Calculated properties

formula & symmetry & system & functional & remark & result & measured \\
\hline
LaAgTe$_2$ & P-42$_1$m & - & HSE06 & - & calculated smallest direct band-gap energy E$_g$,dir 1.64 eV; calculated E$_{gap}$ with SO coupling 1.63 eV & - \\
Cs$_2$K$_2$Mg$_3$F$_{10}$ & Cmce & - & HSE06 & - & calculated smallest direct band-gap energy E$_g$,dir 8.54 eV & - \\
Li$_3$MgBeAl$_7$Sb$_4$Te$_8$ & P1 & - & the study of doping limits (r2SCAN+rVV10, against HSE06's band edges) & - & n-type doping limit below the conduction band minimum 0.84 eV; p-type doping limit above the VBM 0.82 eV; min(n-type doping limit below CBM, p-type doping limit above VBM) 0.82 eV & - \\
NiGa16Sn7O40 & Pmm2 & (021) surface, no spin & r²SCAN & may be polar & surface formation energy 1.05 J/m² & - \\
Ti$_3$O & Cmmm & - & r²SCAN & - & ΔE$_f$ -1.53 eV per atom & - \\
NaLuW2O8 & I-4 & - & r²SCAN & - & ε$_∞$ (r2SCAN) 3.87 & - \\
KBaScPoO$_6$ & F-43m & - & HSE06 & - & calculated E$_{gap}$ 2.65 eV & - \\
In2GaN3 & Cmc21 & - & r2SCANh & - & volume per atom 13.9 A^3/atom & - \\
Cs4Li4Cu2Ga2Se5S3 & P1 & (-111) surface & r²SCAN & - & surface formation energy 0.36 J/m² & - \\
KIr8Ga6Bi2 & P4/mmm & - & a learned potential, on slabs that it relaxed and DFT didn't & - & ⟨γ⟩_Wulff (MLIP-relaxed slabs, not DFT-relaxed) 0.68 J/m²; fractional contribution of the dominant facet family to the Wulff surface area, using MLFF-relaxed rather than DFT-relaxed slabs 70 %; Wulff shape flatness (MLIP-relaxed slabs, no DFT relaxation) 4.81; Wulff shape elongation (MLIP-relaxed slabs, no DFT relaxation) 1; Wulff particle sphericity Ψ (surface slabs relaxed by a machine-learning force field, not DFT) 0.63 & - \\
FeGa$_4$ & Im-3m & (321) facet & r²SCAN & - & workfunction 4.27 eV & - \\
ordered SbTe$_{0.5}$Se$_{1.5}$ & P1 & - & r2SCAN+rVV10 & - & magnetic moment per atom 0.00 μB per atom & - \\
CoNi$_4$Cu$_{11}$ & R-3m & - & r²SCAN & - & modulus of elasticity in shear 70 GPa; E-modulus 187 GPa & - \\
AlSi$_4$C$_4$N & Cmc2$_1$ & anion: C & r²SCAN & - & ΔE$_{hydrolysis}$ (to CH$_4$) -2.37 eV per H₂O & - \\
Tm3AlO6 & R-3 & - & HSE06 & 4f levels left out & calculated E$_{gap}$ 6.34 eV & - \\
Sr$_8$Cu$_4$(AsO$_4$)$_7$(CO$_3$)F & Pm & - & r2SCAN+U & - & volume per atom 15.1 A^3/atom & - \\
Re$_2$O$_7$ (perrhenic anhydride) & Cmc2$_1$ & - & r²SCAN & - & B$_0$ 25 GPa & - \\
ε-diindium trisulfide & - & - & DD-r2SCANH with spin-orbit coupling & - & calculated E$_{gap}$ 1.83 eV & In2S3 (β, I41/amd): band gap 2.0 eV \\
TaOI$_2$ & C2/m & - & rev-vdW-DF2 & - & calculated E$_{gap}$ 0.81 eV & - \\
MnFe$_5$Si$_4$ & Cmcm & (221) facet & r²SCAN & - & surface formation energy 1.95 J/m² & - \\
Au4Hg2Cd3 & I4/mmm & - & r²SCAN & - & ΔE$_f$ -0.10 eV per atom & - \\
Hf$_3$Ni$_4$Si$_4$ & Immm & (015) facet, NSP calculation & r²SCAN & - & workfunction 4.27 eV & - \\
Ba$_5$Nb$_2$O$_9$(O$_2$) & C2/c & - & a fit to the RPA's screening (on r2SCAN's bands) & - & inverse screening length μ 1.37 Å⁻¹ & - \\
GeSi$_2$O$_6$ & P4$_2$/mnm & (100) facet, against: GaAs & band alignment (HSE06, as a correction to r2SCAN+rVV10) & about 0.8 eV more on a face of like energy & electron injection barrier from GaAs at the most stable face (HSE06) 0.17 eV; lowest carrier injection barrier from GaAs calculated with the HSE06 hybrid functional 0.17 eV & - \\